Simulation summary

We ran HSE06, with the vacuum from r²SCAN+rVV10 on a (001)-oriented surface of tetragonal BiIO (P4/nmm) and found that its ionisation energy by HSE06 at the most stable face is 6.85 eV and its electron affinity by HSE06 is 4.42 eV.